Simulation summary

LDA predicts that CsRb2KH4 (space group P4/mmm, #123) (remark: doubtful: the cell and its end members may not have kept one structure) has a Rb3KH4–Cs3KH4 mixing energy (Pm-3m endmembers as reference) of 9.399 meV/atom. r²SCAN predicts that Cs2RbKH4 (space group P4/mmm, #123) (remark: doubtful: the cell and its end members may not have kept one structure) has a Rb3KH4–Cs3KH4 mixing energy (Pm-3m endmembers as reference) of 7.979 meV/atom.